First-principles data

## ordered Hf₀.₅Zr₀.₅MoN₂ (P6̄m2, hexagonal), -1% biaxial strain in the (0001) plane
PBE results
electronic DOS in a window of about ±0.4 eV centered on the Fermi energy: 0.276 states/eV per atom
E(ε) − E(0): 4.023 meV/atom
mean biaxial stress (tension positive): -5.949 GPa